Simulation summary

When BiHfSrKO<sub>6</sub> (P4<sub>2</sub>/mmc) is calculated with SevenNet-0 (machine-learned potential), the Hill-averaged shear modulus G<sub>H</sub> is 79.26 GPa, the modulus of elasticity (Hill average) is 195.7 GPa, the maximum zone-centre vibrational frequency of the computational cell is 763.0 cm^-1, the energy relative to the ordered F-43m structure is 12.30 meV per atom, the Poisson's ratio from the Hill-averaged bulk and shear moduli is 0.234 and the polycrystalline longitudinal sound velocity is 5.768 km s⁻¹.